At the PBEsol on HSE06 geometries level, O replacing As adjacent to Si replacing Ga in GaAs (charge +1, spin 1/2, about C1 symmetry, nucleus: As with 4 Ga at 2.44 to 2.45 Å, 2.45 Å from the atom with the most spin) (remark: this charge is never the stable one; the isotropic part lacks core polarization; in a test radical the isotropic part was over 25% off the all-electron value) shows a Fermi contact hyperfine constant of ⁷⁵As of 52.8 MHz and a ⁷⁵As anisotropic hyperfine constant b (A∥ = a + 2b) of 18.3 MHz.